First-principles data

molybdenum tetraphosphide(001) slab (C2/c, No. 15), t_film = 10.8 Å
functional: GGA-PBEsol
N(E) within ~0.2 eV of EF: 0.299 states/eV per atom

tin platinum sulfide SnPtS4, free-standing 2D crystal
functional: WC
IP: 5.99 eV

titanium tantalum silicide TiTaSi4 (F222, No. 22)
functional: r²SCAN
N(E) within ~0.4 eV of EF: 0.265 states/eV per atom

ordered Ga0.2Al0.8As (I-4, No. 82)
functional: MACE-MPA-0+D3(BJ) (machine-learned potential)
ΔEf: -0.40 eV per atom

rutile-type silicon dioxide(100) slab, t_film = 10.5 Å
functional: GGA-PBEsol
IP: 8.62 eV
experiment: SiO2 (amorphous): ionisation energy = 9.4 eV

vanadium(II) selenide(11-20) slab (P6_3/mmc, No. 194), t_film = 3.6 Å
functional: GGA-PBE
remark: not the ground state
specific surface energy: 0.31 J/m2

wurtzite-derived magnesium germanium nitride(100) slab, t_film = 10.9 Å
functional: WC
IP: 4.59 eV

Ti3Sn (Cmcm), (001) surface, 9.5 Å film
functional: GGA-PBE
N(E) within ~0.2 eV of EF: 1.434 states/eV per atom